When the reaction Si-H* + InMe3 → Si-InMe2* + CH4 (ligand exchange on a hydrogen-ended surface) on Si(110), with one H on each top Si atom (1.25 nm² cell) is calculated with transition-state theory on HSE06-D3(BJ)//r2SCAN+rVV10 with a CCSD(T) cluster correction (remark: not checked against measurements), the log10 of the rate of crossing the barrier in s⁻¹ (from the gas at 1 Torr, per free site, 100 °C) is -13.9, the log10 of the rate of crossing the barrier in s⁻¹ (from the gas at 1 Torr, per free site, 200 °C) is -11.0, the log10 of the rate of crossing the barrier in s⁻¹ (from the gas at 1 Torr, per free site, 300 °C) is -9.0, the log10 of the rate of crossing the barrier in s⁻¹ (from the gas at 1 Torr, per free site, 400 °C) is -7.6, the log10 of the rate constant of crossing the barrier in s⁻¹ (from the adsorbed state, 100 °C) is -7.8 and the log10 of the rate constant of crossing the barrier in s⁻¹ (from the adsorbed state, 200 °C) is -3.5.
We ran transition-state theory on r2SCAN+rVV10 on the reaction O-SiHCl2* + H2O → O-SiHCl(OH)* + HCl (co-reactant's ligand exchange; following O-H* + SiHCl3 → O-SiHCl2* + HCl; the grafted Si is bonded to one O of the surface) on SiO2(101) surface (α-cristobalite) bearing 4.9 OH/nm² as single silanols (1.63 nm² surface cell) (remark: this method missed its lab check on barriers) and found that its log10 of the rate of crossing the barrier in s⁻¹ (from the gas at 1 Torr, per free site, 100 °C) is 3.1, its log10 of the rate of crossing the barrier in s⁻¹ (from the gas at 1 Torr, per free site, 200 °C) is 2.8, its log10 of the rate of crossing the barrier in s⁻¹ (from the gas at 1 Torr, per free site, 300 °C) is 2.7, its log10 of the rate of crossing the barrier in s⁻¹ (from the gas at 1 Torr, per free site, 400 °C) is 2.6, its log10 of the rate constant of crossing the barrier in s⁻¹ (from the adsorbed state, 100 °C) is 6.0 and its log10 of the rate constant of crossing the barrier in s⁻¹ (from the adsorbed state, 200 °C) is 7.4.
When the reaction AlCl3(g) → AlCl2* + Cl* (dissociative adsorption; AlCl2 goes to the N atom and Cl to the Al atom) at two bonded surface atoms (bare Al and bare N) on bare AlN (11-20) surface (1.07 nm² supercell) is calculated with transition-state theory on HSE06-D3(BJ)//r2SCAN+rVV10 (remark: r2SCAN+rVV10 missed its lab check on barriers), the log10 of the rate of crossing the barrier in s⁻¹ (from the gas at 1 Torr, per free site, 1600 °C) is 3.7, the log10 of the rate constant of crossing the barrier in s⁻¹ (from the adsorbed state, 1100 °C) is 2.1, the log10 of the rate constant of crossing the barrier in s⁻¹ (from the adsorbed state, 1350 °C) is 3.8 and the log10 of the rate constant of crossing the barrier in s⁻¹ (from the adsorbed state, 1600 °C) is 5.0.
When the reaction Si2Cl6(g) + H* → SiCl3* + SiHCl3(g) (exchange with a surface group; the two bonds swap partners) at a surface Ge atom on hydrogen-terminated Ge(110) surface (1.36 nm² surface cell) is calculated with transition-state theory on HSE06-D3(BJ)//r2SCAN+rVV10 with a ωB97M-V cluster correction (remark: not checked against measurements), the log10 of the rate of crossing the barrier in s⁻¹ (from the gas at 1 Torr, per free site, 300 °C) is -18.3, the log10 of the rate of crossing the barrier in s⁻¹ (from the gas at 1 Torr, per free site, 400 °C) is -15.5, the log10 of the rate of crossing the barrier in s⁻¹ (from the gas at 1 Torr, per free site, 500 °C) is -13.4, the log10 of the rate constant of crossing the barrier in s⁻¹ (from the adsorbed state, 300 °C) is -9.9, the log10 of the rate constant of crossing the barrier in s⁻¹ (from the adsorbed state, 400 °C) is -6.6 and the log10 of the rate constant of crossing the barrier in s⁻¹ (from the adsorbed state, 500 °C) is -4.2.
When the reaction O-AlMe2* + H2O → O-AlMe(OH)* + CH4 (co-reactant's ligand exchange; following O-H* + AlMe3 → O-AlMe2* + CH4; the grafted Al is bonded to two O and one OH of the surface) on monoclinic HfO2(001) hydroxylated to 7.6 bridging OH/nm² (1.06 nm² supercell) is calculated with transition-state theory on r2SCAN+rVV10 (remark: this method missed its lab check on barriers; the barrier may be largely the molecule's release from another site), the log10 of the rate of crossing the barrier in s⁻¹ (from the gas at 1 Torr, per free site, 200 °C) is 1.8, the log10 of the rate of crossing the barrier in s⁻¹ (from the gas at 1 Torr, per free site, 300 °C) is 1.8, the log10 of the rate of crossing the barrier in s⁻¹ (from the gas at 1 Torr, per free site, 400 °C) is 1.8, the log10 of the rate constant of crossing the barrier in s⁻¹ (from the adsorbed state, 100 °C) is -0.8, the log10 of the rate constant of crossing the barrier in s⁻¹ (from the adsorbed state, 200 °C) is 2.1 and the log10 of the rate constant of crossing the barrier in s⁻¹ (from the adsorbed state, 300 °C) is 4.0.
When the etch step (*N)SiCl3 + HCl(g) → *NH + SiCl4(g) (HCl breaking the last Si-N back bond; once the site has reacted with 2 HCl) on (0001) surface of β-Si3N4 terminated by Cl (6.0 nm⁻²) and NH (6.0 nm⁻²) (1.50 nm² surface cell) is calculated with transition-state theory on rev-vdW-DF2//r2SCAN+rVV10 (remark: r2SCAN+rVV10 missed its lab check on barriers; includes the strain of a crowded layer), the log10 of the rate of crossing the barrier in s⁻¹ (from the gas at 1 Torr, per free site, 25 °C) is -15.0, the log10 of the rate of crossing the barrier in s⁻¹ (from the gas at 1 Torr, per free site, 250 °C) is -7.6, the log10 of the rate of crossing the barrier in s⁻¹ (from the gas at 1 Torr, per free site, 600 °C) is -3.6, the log10 of the rate constant of crossing the barrier in s⁻¹ (from the adsorbed state, 25 °C) is -8.6 and the log10 of the rate constant of crossing the barrier in s⁻¹ (from the adsorbed state, 250 °C) is -0.3.
We ran transition-state theory on rev-vdW-DF2//r2SCAN+rVV10 on the etch step (*Ge)(*Si)SiCl2 + HCl(g) → (*Ge)SiCl3 + *SiH (HCl breaking the Si-Si back bond; once the site has reacted with 1 HCl) on Si0.5Ge0.5(100)-(2×1), with one Cl on each dimer atom (1.22 nm² cell) (remark: r2SCAN+rVV10 missed its lab check on barriers; includes the strain of a crowded layer; one random arrangement of the alloy; other bonds change too) and found that its log10 of the rate of crossing the barrier in s⁻¹ (from the gas at 1 Torr, per free site, 25 °C) is -18.9, its log10 of the rate of crossing the barrier in s⁻¹ (from the gas at 1 Torr, per free site, 250 °C) is -9.7, its log10 of the rate of crossing the barrier in s⁻¹ (from the gas at 1 Torr, per free site, 600 °C) is -4.7, its log10 of the rate constant of crossing the barrier in s⁻¹ (from the adsorbed state, 25 °C) is -12.8 and its log10 of the rate constant of crossing the barrier in s⁻¹ (from the adsorbed state, 250 °C) is -2.7.
When the etch step HF(g) → F (on 1 Zn) + H (on 1 S), with the surface's Zn-S parted (HF splitting its H-F bond, starting over Zn and S) on bare zinc-blende ZnS(110) (1.22 nm² cell) is calculated with transition-state theory on rev-vdW-DF2//r2SCAN+rVV10 (remark: not checked against measurements), the log10 of the rate of crossing the barrier in s⁻¹ (from the gas at 1 Torr, per free site, 25 °C) is -1.7, the log10 of the rate of crossing the barrier in s⁻¹ (from the gas at 1 Torr, per free site, 250 °C) is 0.2, the log10 of the rate of crossing the barrier in s⁻¹ (from the gas at 1 Torr, per free site, 600 °C) is 1.3, the log10 of the rate constant of crossing the barrier in s⁻¹ (from the adsorbed state, 25 °C) is -0.2, the log10 of the rate constant of crossing the barrier in s⁻¹ (from the adsorbed state, 250 °C) is 5.3 and the log10 of the rate constant of crossing the barrier in s⁻¹ (from the adsorbed state, 600 °C) is 8.2.